Calculated properties

BiAsO4 [I41/a] was studied in r2SCAN+D4, where its closest approach in energy of the top valence band to the next lower band around the VBM equals 0.26 eV, its hole effective mass in the lightest direction equals 1.17 m0, its highest hole effective mass in any crystal direction equals 1.49 m0 and its energy separation to the next band at the valence band maximum equals 0.54 eV.